optB88-vdW predicts that monoclinic AgCu5Sb2Sn2 [No. 6] (remark: doubtful: it includes the strain energy of another functional's geometry) has a mixing energy relative to Ag3SnSb and Cu3SnSb in the P21/m structure of 9.619 meV/atom.